Calculated properties

Si₇Sn₃ in I4̄m2, no. 119, under uniaxial strain of +1.5% in the [001] direction by SCAN → mean density of states in a window of roughly ±0.2 eV centred on E_F 0.119 states/eV per atom
K2MnCoF6 in P4/mmm, +2.4% uniaxial strain along [100] by r2SCAN (remark: not the ground state) → mean density of states in a window of roughly ±0.2 eV centred on E_F 0.117 states/eV per atom, spin polarisation near the Fermi level -37.39 %, maximum site-projected spin moment 4.109 μB
AuCu₂ in I4/mmm, no. 139, uniaxially strained by +1% along [110], zero transverse strain by PBE → mean density of states in a window of roughly ±0.2 eV centred on E_F 0.305 states/eV per atom, average band velocity magnitude at E_F 10.39 10⁵ m/s, E(ε) − E(0) 0.870 meV/atom, σ_uniaxial (tensile > 0) 1.871 GPa
MoPtTe₄ in P6̄m2, no. 187, -1% isotropic strain within the (0001) plane by PBE → mean density of states in a window of roughly ±0.2 eV centred on E_F 0.421 states/eV per atom
CN₄Ta₂W₃ in Amm2, no. 38, uniaxially strained by +1% along [001], zero transverse strain by r2SCAN → mean density of states in a window of roughly ±0.2 eV centred on E_F 0.326 states/eV per atom
PdPtSi in P6₃/mmc, no. 194, using the PtNiSi cell parameters by PBE → mean density of states in a window of roughly ±0.2 eV centred on E_F 0.476 states/eV per atom
AuPt in P6̄m2, no. 187, under uniaxial strain of +0.5% in the [0001] direction by r2SCAN → mean density of states in a window of roughly ±0.2 eV centred on E_F 0.462 states/eV per atom, average band velocity magnitude at E_F 8.035 10⁵ m/s, E(ε) − E(0) 0.287 meV/atom, σ_uniaxial (tensile > 0) 0.847 GPa
CN₄Ti₃V₂ in R3̄m, no. 166, under uniaxial strain of +1.2% in the [112̄0] direction by PBEsol → mean density of states in a window of roughly ±0.2 eV centred on E_F 0.477 states/eV per atom
N₄Ti₃Zr in Cmmm, no. 65 by PBE → mean density of states in a window of roughly ±0.2 eV centred on E_F 0.443 states/eV per atom
Ag₃Cu₃Sn₂ in Pm, no. 6 by PBEsol → mean density of states in a window of roughly ±0.2 eV centred on E_F 0.283 states/eV per atom
GeSn₇ in P4̄3m, no. 215, +1.5% isotropic strain within the (110) plane by PBE → mean density of states in a window of roughly ±0.2 eV centred on E_F 0.107 states/eV per atom, E(ε) − E(0) 3.676 meV/atom, direction-averaged in-plane stress σ_ip (positive for tension) 1.114 GPa
PbTi2SnSe6 in P4/mmm by PBEsol (remark: doubtful) → mean density of states in a window of roughly ±0.2 eV centred on E_F 0.450 states/eV per atom
FeSb2 in Pnnm by PBE+SOC (remark: doubtful) → mean density of states in a window of roughly ±0.2 eV centred on E_F 0.384 states/eV per atom
C₃Ge₂Pb₅ in P3m1, no. 156 by SCAN → mean density of states in a window of roughly ±0.2 eV centred on E_F 0.207 states/eV per atom
AlRu₂Ti in P4/mmm, no. 123 by PBE+SOC → mean density of states in a window of roughly ±0.2 eV centred on E_F 0.616 states/eV per atom, average band velocity magnitude at E_F 3.803 10⁵ m/s
Al₆CuNi in P6̄m2, no. 187 by RPBE → mean density of states in a window of roughly ±0.2 eV centred on E_F 0.516 states/eV per atom